DFT results

crystal; symmetry; case; theory; result
As2TeSe2; Cm; -; r²SCAN+D4; ρ_calc 4.49 g/cm3
Ni3IrO6; R3; -; r²SCAN+U; "maximum on-site magnetic moment 1.59 Bohr magnetons; net magnetization 0.35 T"
K2LiLaBi2; P-4m2; -; DFT-r2SCAN; net magnetic moment μ 0.0 Bohr magnetons per atom
CsAu3S2; R-3m; -; HSEsol; ΔHf -0.5 eV atom⁻¹
NaMnCd3P3; R3m; -; r²SCAN+rVV10; volume 21 Å3/atom
LiLuS2; P-3m1; -; DD-r²SCANH with spin-orbit coupling; energy by which the lowest direct gap exceeds the band gap with the DD-r2SCANH functional 0.85 eV
NaLiTeO4; P2/m; -; r²SCAN+rVV10; bulk modulus B0 60 GPa
ThGaSi; I4_1md; NSP calculation; DFT-r2SCAN; volume 21 Å3/atom